At the r2SCAN on HSE06 geometries level, Cu on Si's site in α-quartz SiO2 (space group P3221) (charge -2, spin 1/2, about C2 symmetry, nucleus: O with 1 Si at 1.56 Å and 1 Cu at 1.92 Å, 1.92 Å from the atom with the most spin, mean of 2 alike) (remark: in a test radical the isotropic part was over 25% off the all-electron value) shows an isotropic hyperfine interaction with the oxygen-17 nucleus of -30.3 MHz and a uniaxial hyperfine constant b of the oxygen-17 nucleus (A∥ = a + 2b) of -8.90 MHz.